Calculated properties

Calculations on the reaction Hf(PMe3)* + PMe3(g) → Hf(PMe3)2* at a top Hf atom (originally bonded to 6 F) on (100) surface of HfF4 (1.52 nm² supercell) with r2SCAN+rVV10 (remark: not checked against measurements; a state may be metastable) yield a reaction energy for uptake of the ligand of -0.48 eV.
With RPBE//r2SCAN+rVV10, we obtain for the reaction Al(Me2amd)* + F* + H(Me2amd)(g) → Al(Me2amd)2* + HF(g) (Me2amd = N,N'-dimethylacetamidinate) at a top Al atom (originally bonded to 2 O and 2 F) on a-Al2O3 with an areal fluorine density of 7.2×10¹⁴ cm⁻² (1.11 nm² supercell) (remark: not checked against measurements; crowded by its periodic images; one patch of a glass that a learned potential made; the surface is metastable, as it has a lower form) a reaction energy for uptake of the ligand of 1.51 eV.